crystal  symmetry  case  method  remark  result
one Ti atom on a free-standing pristine TaS2 monolayer with the trigonal prismatic 1H structure  -  -  rev-vdW-DF2  the same calculation in r2SCAN+rVV10 missed its lab check  binding energy (at its deepest site, against the free atom, positive if bound) 6.58 eV; energy relative to the free atom (at the transition state for passing through) -3.00 eV; energy relative to bulk Ti (at its deepest site) -1.20 eV; energy relative to bulk Ti (at the transition state for passing through) 2.38 eV
gaseous PS2  -  name: phosphorus disulfide  ωB97X-D3(BJ)  -  P-S distance (center to ligand) 1.898 Å; S-P-S angle 133 degrees
diamond cubic Si  Fd-3m  Bi on Si's site next to interstitial Cl, charge 0, atom: Si with 1 Cl at 2.09 Å and 3 Si at 2.31 to 2.34 Å, 2.1 Å from the defect  PBEsol ΔSCF on r2SCAN geometries  such values missed their lab check; one k-point can split like atoms by about 0.3 eV; the frozen core may make Si's shifts 10 to 20% too large  core-level Si 2p binding-energy shift (relative to the perfect crystal) 0.31 eV
CH3C* → CH3* + C* on Si-terminated Mo5Si3(110)  -  -  rev-vdW-DF2  not checked against measurements  reaction energy (each species adsorbed separately) 0.86 eV
a-Si3N4 with 4.3 NH2/nm² and 4.3 NH/nm²  -  reaction [C2H3O2]* + Mo(PhEt)2 → [C2H3O2]Mo(PhEt)* + PhEt (Mo(PhEt)2 = bis(ethylbenzene)molybdenum) at a full inhibitor layer of acetic acid (bound by AcOH + NH2* → C2H3O2* + NH3; 4.3 per nm²), surface cell area 1.16 nm²  optB88-vdW//r2SCAN+rVV10  not checked against measurements; its edge-sharing tetrahedra may be unusually reactive; one patch of a glass that a learned potential made; the slab has a lower form  reaction energy (from the separated reactants to the adsorbed products) 0.38 eV; reaction energy (from the separated reactants to the separated products) 0.16 eV
baddeleyite-type hafnium oxide  -  point defect N(O), O site, CN = 3 (Hf), d_avg = 2.08 Å, M = 1 μB (q = 0), 0 μB (q = -1), metastable at q = -1  DD-r2SCAN  one charge is never the lowest (negative U)  mass-weighted displacement ΔQ between the charge states (0/-1) 2.86 amu^½ Å; largest displacement of an atom between the charge states (0/-1) 0.13 Å
pristine Co(0001)  -  reaction MoCl5 → MoCl4* + Cl* at a full inhibitor layer of aniline (bound by aniline → C6H6N* + ½ H2; 2.0 per nm²), less one molecule per cell,, surface cell area 1.47 nm²  rev-vdW-DF2//r2SCAN+rVV10  not checked against measurements; its electronic state is in doubt  reaction energy (from the separated reactants to the adsorbed products) -4.49 eV
the gas-phase reaction InCl2(dmp) → InCl2 + dmp  -  dmp: 3-dimethylaminopropyl  a collision-limit estimate on ωB97M(2)//PBE0-D3(BJ)  not checked against measurements  log10 of an upper bound on the high-pressure rate constant in s⁻¹ (200 °C) -18.4; log10 of an upper bound on the high-pressure rate constant in s⁻¹ (300 °C) -11.6; log10 of an upper bound on the high-pressure rate constant in s⁻¹ (400 °C) -6.7